Computed values

Task: estimate the DFT (r2SCAN) result for YScGa2N4 in #8 (on the lattice of YScAl2N4).
Answer: mean nearest-neighbor separation 2.088 Å and first-shell ⟨d⟩ at the Ga site 2.151 Å

Task: estimate the DFT (PBEsol) result for a sheet of FeGa2S4 (+2.25% biaxial strain in its plane).
Answer: mean nearest-neighbor separation 2.300 Å, thickness between the outermost atoms 8.977 Å, shortest S nearest-neighbour distance 2.231 Å and maximum distance from S to its first-shell neighbors 2.460 Å

Task: estimate the DFT (PBE) result for a nanosheet of BN (+2.25% biaxial strain in its plane).
Answer: mean nearest-neighbor separation 1.483 Å, thickness between the outermost atoms 0.000 Å, shortest B nearest-neighbour distance 1.483 Å and maximum distance from B to its first-shell neighbors 1.483 Å

Task: estimate the DFT (PBEsol) result for a nanosheet of Al2SeS (+6% biaxial strain in its plane).
Answer: mean nearest-neighbor separation 2.408 Å, thickness between the outermost atoms 4.794 Å, shortest Se nearest-neighbour distance 2.496 Å and maximum distance from Se to its first-shell neighbors 2.514 Å

Q: What does rev-vdW-DF2 give for Mg3GeO4 in Cm (+3% biaxial strain in the (010) plane, other dimensions held)?
A: The mean nearest-neighbor separation is 2.026 Å, the shortest Ge nearest-neighbour distance is 1.902 Å and the maximum distance from Ge to its first-shell neighbors is 1.902 Å.

Q: What does DFT (PBEsol) give for B2 CoAl (on the lattice of CoFe)?
A: The mean nearest-neighbor separation is 2.422 Å and the average distance from the Al site to its 8 nearest neighbors is 2.422 Å.

Q: What does DFT (PBEsol) give for a nanosheet of AuBr (+6% uniaxial strain in its plane, at right angles to a shortest lattice vector, other dimensions held) (remark: doubtful)?
A: The mean nearest-neighbor separation is 2.474 Å, the shortest Br nearest-neighbour distance is 2.474 Å and the maximum distance from Br to its first-shell neighbors is 2.474 Å.

Q: What does DFT (PBE) give for Ti3Co3Ge2Si in #174 (+3% biaxial strain in the (10-10) plane, other dimensions held)?
A: The mean nearest-neighbor separation is 2.463 Å, the shortest Ge nearest-neighbour distance is 2.411 Å and the maximum distance from Ge to its first-shell neighbors is 2.743 Å.